Computed values

| Crystal | Space group | Case | Functional | Remark | ΔEf [eV/atom] |
|---|---|---|---|---|---|
| SnGeCO | P3m1 | - | SevenNet-0 (machine-learned potential) | - | 0.06 |
| Ca₆BiSiN₂ | Fm-3m, cubic | - | DFT-LDA | - | -1.02 |
| SnGeTe2 | Cm | - | DFT (r2SCAN) | doubtful: it includes the strain energy of another functional's geometry | -0.12 |
| Ba₂ZrTiO₆ | P4/mmm, tetragonal | - | WC | doubtful: it includes the strain energy of another functional's geometry | -3.40 |
| Li₃Ga₂FeS₆ | - | two-dimensional crystal | DFT (PBE) | not the ground state; doubtful: it includes the strain energy of another functional's geometry | -0.73 |
| Na₆CS | Pmmm, orthorhombic | - | DFT (PBEsol) | - | 0.15 |
| Zr2CS2 | I4/mmm | - | MS2 | doubtful: it includes the strain energy of another functional's geometry | -0.94 |
| Pb4SSe2Te | Pm | - | rev-vdW-DF2 | - | -0.51 |